First-principles data

1. SnSb (I-4m2), (100) surface, 14.9 Å film: DFT (r2SCAN) density of states N(E) averaged over approximately EF ± 0.2 eV 0.460 states/eV per atom
2. TaWS4 (Cm): r²SCAN+rVV10 density of states N(E) averaged over approximately EF ± 0.2 eV 0.354 states/eV per atom
3. (101) tetragonal NiCoSi4 surface (P4/mmm), 9.2 Å thick: DFT (PBE) (remark: doubtful: the k-mesh, or the interpolation on it, may be too coarse) density of states N(E) averaged over approximately EF ± 0.2 eV 0.229 states/eV per atom
4. (010) orthorhombic ordered WGe0.5Si1.5 surface (Cmmm), 4.0 Å thick: DFT (PBE) density of states N(E) averaged over approximately EF ± 0.2 eV 1.048 states/eV per atom
5. potarite (HgPd) (P4/mmm): DFT (r2SCAN) density of states N(E) averaged over approximately EF ± 0.2 eV 0.237 states/eV per atom, Fermi-surface average of vF 10.42 10⁵ m/s
6. TaSi2, film with its surfaces parallel to the (0001) planes, ~9 Å thick, outermost Ta replaced by W: DFT (PBE) density of states N(E) averaged over approximately EF ± 0.2 eV 0.590 states/eV per atom
7. (100) tetragonal WGeSi surface (I4mm), 8.2 Å thick: revPBE density of states N(E) averaged over approximately EF ± 0.2 eV 0.555 states/eV per atom
8. MnAu2Al (Fm-3m), (110) surface, 9.0 Å film: DFT (PBE) density of states N(E) averaged over approximately EF ± 0.2 eV 0.463 states/eV per atom, spin polarization near the Fermi level -27.95 %, maximum site-projected spin moment 4.080 Bohr magnetons
9. (110) orthorhombic AlPtCo2 surface (Pmmm), 4.3 Å thick: DFT (PBE) density of states N(E) averaged over approximately EF ± 0.2 eV 1.332 states/eV per atom, spin polarization near the Fermi level -74.69 %, maximum site-projected spin moment 1.617 Bohr magnetons
10. (110) tetragonal Al2NiMn surface (P4/mmm), 9.9 Å thick: DFT (PBEsol) density of states N(E) averaged over approximately EF ± 0.2 eV 0.575 states/eV per atom, spin polarization near the Fermi level -23.79 %, maximum site-projected spin moment 2.941 Bohr magnetons
11. (001) tetragonal GaIn2 surface (I4/mmm), 12.6 Å thick: DFT (PBE) density of states N(E) averaged over approximately EF ± 0.2 eV 0.399 states/eV per atom
12. (11-20) rhombohedral TaTiSi2 surface (R-3m), 5.4 Å thick: DFT (PBE) density of states N(E) averaged over approximately EF ± 0.2 eV 0.936 states/eV per atom
13. rhombohedral SnPbSe2Te (R3m): DFT (PBE) density of states N(E) averaged over approximately EF ± 0.2 eV 0.365 states/eV per atom
14. (001) orthorhombic ordered Hf0.5Zr0.5N surface (Pmmn), 11.0 Å thick: DFT (r2SCAN) density of states N(E) averaged over approximately EF ± 0.2 eV 0.332 states/eV per atom
15. rhombohedral TiZrCS (R3m): vdW-DF-cx density of states N(E) averaged over approximately EF ± 0.2 eV 0.383 states/eV per atom, Fermi-surface average of vF 3.028 10⁵ m/s
16. (110) pyrite-type IrO2 surface, 6.9 Å thick: DFT (PBEsol) density of states N(E) averaged over approximately EF ± 0.2 eV 0.602 states/eV per atom